Computed values

[TASK] orthorhombic RbLi2BrCl2 (Immm), +1.6% uniaxial strain along [010] (remark: doubtful): reciprocal of the direction-averaged inverse hole effective mass = 1.866 m_e
[SCAN] monoclinic HfCl4 (hafnium chloride) (P2/c), +1% biaxial strain in the (001) plane (remark: doubtful): reciprocal of the direction-averaged inverse hole effective mass = 1.764 m_e
[PBEsol] tetragonal Sr5Se4Te (I4/m): reciprocal of the direction-averaged inverse hole effective mass = 0.404 m_e
[PBEsol+D3(BJ)] trigonal SiSe2 (P-3m1), +2.25% biaxial strain in the (0001) plane: reciprocal of the direction-averaged inverse hole effective mass = 0.958 m_e
[PBEsol] monoclinic BaSrZr2As4O16 (C2/m), +1.2% shear strain between [010] and [001] (remark: doubtful: the differences between the cells may be largely numerical noise or rounding): reciprocal of the direction-averaged inverse hole effective mass = 3.926 m_e
[r²SCAN] hexagonal Mg2Lu2O5 (magnesium lutetium oxide) (P6_3/mmc): reciprocal of the direction-averaged inverse hole effective mass = 1.637 m_e, median optical excitation energy = 9.711 eV
[r²SCAN] tetragonal NaTaF6 (sodium tantalum fluoride) (P4_2/mcm), +4.5% shear strain between [001] and [110]: reciprocal of the direction-averaged inverse hole effective mass = 4.569 m_e, energy difference ΔE with respect to the unstrained lattice = 0.228 meV atom⁻¹, shear stress = 0.152 GPa
[r²SCAN] Pb2SnI6 (R-3m) (remark: doubtful): reciprocal of the direction-averaged inverse hole effective mass = 2.991 m_e
[r2SCAN+rVV10] MgSb4Te7 (P-3m1): reciprocal of the direction-averaged inverse hole effective mass = 0.154 m_e
[mBJ] trigonal CaBi2O6 (calcium bismuth oxide) (P-31m), +1% biaxial strain in the (10-10) plane: reciprocal of the direction-averaged inverse hole effective mass = 5.138 m_e
[optB88-vdW] monoclinic C6F4Br2 (P2_1/c), on the lattice of C6F4I2 (remark: doubtful): reciprocal of the direction-averaged inverse hole effective mass = 3.027 m_e
[r2SCAN+D3(BJ)] triclinic C26H8Br2F14N2O4 (P-1) (remark: doubtful): reciprocal of the direction-averaged inverse hole effective mass = 4.441 m_e